First-principles data

| compound | symmetry | case | method | remark | ΔE_sub [eV] |
|---|---|---|---|---|---|
| MgHg3S4 | #215 | Au_Mg, 1 in 4 | optB88-vdW | doubtful: it includes the strain energy of another functional's geometry | 4.2 |
| TaNb3O10 | #1 | F_O (site 2 of 10), 1 in 20 | GGA-PBEsol | doubtful: it relaxed to a cell whose proportions differ from the given one's by over 8% | -0.8 |
| α-arsenic telluride | #12 | Mo_Te (site 1 of 3), 1 in 18 | rev-vdW-DF2 | doubtful | 2.4 |
| Nb3Au2 | #139 | Mo_Nb (next to 2 Au and 12 Nb), 1 in 15 | r²SCAN | - | 0.0 |
| Sc2CS | #194 | As_S, 1 in 8 | GGA-PBEsol | - | 2.7 |
| AgAl4 | #12 | Si_Al, 1 in 24 | MS0 | doubtful: it includes the strain energy of another functional's geometry | 0.9 |
| Zr4N3 | #2 | Ti_Zr (5-fold site), 1 in 16 | HSE | doubtful: it includes the strain energy of another functional's geometry | 0.4 |
| wurtzite-stannite Ag2HgSnS4 | - | vanadium-on-Sn substitution, 1 in 4 | PET-OMat-S (machine-learned potential) | - | -0.9 |
| Ti3GeO8 | #115 | Nb_Ti (site 1 of 2), 1 in 12 | r²SCAN | - | 1.7 |
| M-yttrium orthoniobate | - | manganese-on-yttrium substitution, substituted fraction x = 1/4 | r²SCAN | - | 6.8 |
| TaW2SnS8 | - | P substituting for S (next to 3 W) in a sheet, 1 in 32 | HSE | - | 1.6 |
| In5AlSb6 | #115 | As_Sb (site 2 of 3), 1 in 24 | GGA-PBEsol | - | -0.2 |
| Ca6IrAg5 | #12 | Pt_Ag (next to 8 Ca), 1 in 15 | mBEEF | doubtful: it includes the strain energy of another functional's geometry | -1.0 |
| Ti4O5 | #87 | Pb_Ti, 1 in 16 | r2SCAN+SOC | doubtful: it includes the strain energy of another functional's geometry | 6.6 |
| Cd2ZnO3 | Imm2 | Ga substituting for Cd, 1 in 10 | HSE | - | -2.0 |
| LiNbO3-type zinc metatitanate | - | In_Ti, 1 in 14 | r2SCAN+D3(BJ) | - | 6.7 |
| wurtzite InP | P63mc | As substituting for P, 1 in 18 | OFR2 | doubtful: it includes the strain energy of another functional's geometry | 0.1 |
| Rb2NbBr2I4 | C2/m | Te substituting for I (3-fold site), 1 in 16 | SG4 | doubtful: it includes the strain energy of another functional's geometry | 0.8 |
| chalcopyrite cadmium tin arsenide | - | Mn_Cd, 1 in 8 | r²SCAN | - | -0.1 |
| calcium gallate | #227 | Cd_Ca, 1 in 4 | r²SCAN | - | 3.5 |
| Ga4TeSe2S | P3m1 | As substituting for S, 1 in 4 | PET-OMat-S (machine-learned potential) | doubtful: it includes the strain energy of another functional's geometry | 1.1 |
| MgYAu2 | #225 | In_Mg, 1 in 8 | BLYP | doubtful: it includes the strain energy of another functional's geometry | 0.5 |
| Sc3Rh4Zn | #166 | Lu_Sc (14-fold site), 1 in 12 | r²SCAN | - | 0.3 |
| Cd4Zn4S7Te | #6 | Li_Zn (site 1 of 4), 1 in 8 | r²SCAN | - | -0.1 |
| ZrTi2Te6 | #162 | In_Ti, 1 in 6 | MACE-MPA-0 (machine-learned potential) | doubtful: it includes the strain energy of another functional's geometry | 2.2 |
| YIn2SnSe4 | P2/m | Bi substituting for Sn, 1 in 4 | optB88-vdW | doubtful: it includes the strain energy of another functional's geometry | 0.0 |
| Nb2Ru2Au | #127 | Ni_Au, 1 in 6 | GGA-PBEsol | - | 0.9 |
| YAgS2 | P3m1 | Cd substituting for Ag, 1 in 9 | r2SCAN+D3(BJ) | - | 0.8 |
| CdZn5S5Se | #8 | Cl_S (site 1 of 5), 1 in 15 | GGA-PBEsol | - | 1.0 |
| orthorhombic barium orthosilicate | - | Mg_Ba (20-fold site), 1 in 8 | DFT-LDA | doubtful: it includes the strain energy of another functional's geometry | 2.7 |
| B1 magnesium selenide | - | Sn_Se, 1 in 27 | GGA-PBEsol | doubtful | 4.5 |
| Ag5InSn | P4/mmm | Ge substituting for Sn, 1 in 4 | HSE | doubtful | 0.3 |